transition-state theory on rev-vdW-DF2//r²SCAN+rVV10 gives the reaction [C2H2O2]H* + RuO4 → [C2H2O2]ORuO2(OH)* at a full inhibitor layer of acetic acid (bound by AcOH + OH* → C2H3O2* + H2O; 3.4 per nm²) on amorphous SiO2 with 4.1 OH/nm² (1.45 nm² cell, gas at 10 Pa) (remark: not checked against measurements; one patch of a glass that a learned potential made; the slab has a lower form; with estimated vibrations) a Arrhenius activation energy of the reaction from the adsorbed state (250 °C) of 1.25 eV, a log10 of the rate constant of the reaction from the adsorbed state in s⁻¹ (250 °C) of -0.8, a log10 of the reverse rate constant in s⁻¹ (250 °C) of -3.2 and a log10 of the reaction probability per collision (250 °C) of -13.0.